DFT results

With r2SCAN meta-GGA, we obtain for Ni₉AlSb₂ [P4/mmm] an occupation n_5p per Sb atom of 3.5 and an antimony 5p band centre (filled states only, Fermi level at zero) of -5.59 eV.

Calculations on Li₇In₂ [P-3m1] with r2SCAN meta-GGA yield a g(EF) of 0.45 per eV per atom.

Calculations on La₃RuRh [P2₁/c] with r2SCAN meta-GGA yield a mean atoms-in-molecules (AIM) basin volume for La of 26.3 Å3, a mean atoms-in-molecules (AIM) basin volume for Ru of 27.8 Å3 and a mean atoms-in-molecules (AIM) basin volume for Rh of 30.7 Å3.

With r2SCAN meta-GGA, we obtain for Sc₄PtZn₃ [P4/mmm] an ε″ (interband, 0.5 eV) of 26, an ε″ (interband, 0.75 eV) of 9.3, an ε″ (interband, 1 eV) of 17, an ε″ (interband, 1.25 eV) of 21, an ε″ (interband, 1.5 eV) of 17 and an ε″ (interband, 2 eV) of 13.